formula  symmetry  functional  result
Na3CdOF3  P4/mmm  G0W0@HSE06  lowest direct HSE06+G0W0 bandgap 5.41 eV; smallest vertical gap relative to the band gap Eg, both from HSE06-based G₀W₀ 2.05 eV
C4LaMn4  Cm  DFT (r2SCAN)  net magnetic moment μ 0.67 Bohr magnetons per atom
ClSbTe  F-43m  rev-vdW-DF2  enthalpy of formation -0.47 eV/atom
CoO2Zn  P3m1  r²SCAN+U  atomic volume 11.9 Å3/atom